Lu₃Pt₃InSn₂ (Amm2, orthorhombic) by DFT (r2SCAN) → formation enthalpy -1.1 eV atom⁻¹
zinc blende CdTe (F4̄3m, cubic), (110)-oriented surface, 11.7 Å film by DFT-PBE → E_vac − E_CBM 4.0 eV; vs observed: CdTe (cubic, F-43m): electron affinity 4.28 eV